[r²SCAN+rVV10] clean w-ZnO(10-10), reaction N2H4 → NHNH2* + H* (dissociative adsorption), 1.34 nm² simulation cell: Bader charge of the reacting Zn atom at the transition state = 1.27 e, Bader charge of the reacting O atom at the transition state = -1.29 e, Bader charge of the reacting N atom at the transition state = -0.84 e, Bader charge of the reacting H atom at the transition state = 0.56 e